Calculated properties

Q: What does r²SCAN give for the Σ11 (441)/(-2-25)[1-10] asymmetric tilt grain boundary in rock-salt TiN?
A: The smallest distance between two N atoms is 2.53 angstrom, the shortest N-Ti contact is 1.90 angstrom and the smallest distance between two Ti atoms is 2.73 angstrom.

Task: estimate the r²SCAN result for the (31$\bar{4}$2) twin grain boundary in WC-structured TaN (remark: a lower structure may exist).
Answer: smallest distance between two N atoms 2.68 angstrom, shortest N-Ta contact 1.94 angstrom and smallest distance between two Ta atoms 2.68 angstrom